Simulation summary

Task: estimate the DFT (PBEsol) result for SnPbS2 (P4/mmm).
Answer: formation energy -0.51 eV/atom